Compound, Case, Method, Remark, Isotropic ¹⁷⁷Hf hyperfine coupling a [MHz], Axial ¹⁷⁷Hf hyperfine coupling b (A∥ = a + 2b) [MHz]
m-HfO2, "F-H pair (F_i–H_i), charge -1, spin 1/2, about C1 symmetry, nucleus: Hf with 7 O at 2.07 to 2.25 Å, 3.19 Å from the atom with the most spin", r2SCAN on HSE06 geometries, "hardly checked against measurements for such a metal; this charge is never the stable one; the orbital term is left out, and may be large; the isotropic part lacks core polarization", -25.7, 4.86